Simulation summary

[HSE06] CsRb2Au3 (P4/mmm): calculated least direct gap = 1.74 eV, calculated band gap with spin-orbit coupling = 0.55 eV, calculated least direct gap with spin-orbit coupling = 1.34 eV